When the (110) surface of TiCoCuSn (F-43m) is calculated with r²SCAN, the electron work function is 4.6 eV.

We ran r²SCAN+rVV10 on the (110) surface of LiPdIn2 (Fm-3m) and found that its electron work function is 3.9 eV.

We ran r²SCAN on the (111) CsCl-type AuSc surface and found that its electron work function is 3.2 eV.

When the (100) alpha-Ta surface is calculated with r²SCAN, the electron work function is 3.8 eV. In experiments on it, the work function is 4.1 eV (single crystal, (100) face, recommended from several methods).

When the (110) TiRu2Si surface (No. 225) is calculated with r²SCAN, the electron work function is 4.4 eV.

When the (100) PbPdSr surface (No. 62) is calculated with r²SCAN, the electron work function is 2.5 eV.

We ran GGA-PBE on the (001) Cu4CsS3 surface (No. 123) and found that its electron work function is 1.3 eV.

When the (001) ULuSi surface (No. 129) is calculated with r²SCAN, the electron work function is 2.9 eV.

When the (0001) Pt7K2 surface (No. 166) is calculated with r²SCAN, the electron work function is 2.7 eV.

When the (001) surface of NiBi3 (Pnma) (no spin) is calculated with r²SCAN+rVV10, the electron work function is 3.9 eV.

We ran r²SCAN+rVV10 on the (100) rock-salt LaP surface (No. 225) and found that its electron work function is 3.9 eV.

When the (103) ThCr2Si2-type Ni2LaAs2 surface (nonmagnetic calculation) is calculated with r²SCAN, the electron work function is 3.7 eV.